First-principles data

HSE06 predicts that interstitial H near the a-Al2O3/a-Si3N4 interface (d = 2.3 Å from interface 2 into a-Si3N4, bonding: 1 N (q = +1), 1 Si (q = -1)) (remark: one site in one model; this method missed its lab check) has an E(+1/-1) − EV, with EV of amorphous Si3N4 of 2.39 eV, a thermodynamic transition level (+1/-1), energy below the conduction band minimum of amorphous Si3N4 of 2.06 eV, an E(+1/-1) − EV, with EV of amorphous Al2O3 of 4.52 eV and a thermodynamic transition level (+1/-1), energy below the conduction band minimum of amorphous Al2O3 of 0.92 eV.

HISS predicts that O_i point defect near the SiO2-on-Si3N4 interface (3.0 Å deep in the amorphous SiO2 measured from interface #1, number of Si bonds 2 for charge 0 e and 2 for charge -2 e) (remark: one site in one model; a metastable level in HSE06; not converged with the cell's size; its depth differs with its charge; the same calculation in HSE06 missed its lab check) has an E(-1/-2) − EV, with EV of amorphous Si3N4 of 2.30 eV.